Computed values

| formula | symmetry | theory | remark | density of states within about 0.4 eV of the Fermi level [states/eV per atom] | shear modulus (Hill average) [GPa] | Young's modulus (Hill average) [GPa] | elastic constant C11 [GPa] | elastic constant C12 [GPa] | elastic constant C13 [GPa] |
|---|---|---|---|---|---|---|---|---|---|
| Nb2CrCo | P4/mmm | r2SCAN | doubtful: a missing or small moment may come from starting with too little spin, or none | 0.913 | 60.33 | 165.7 | 343.6 | 172.4 | 143.8 |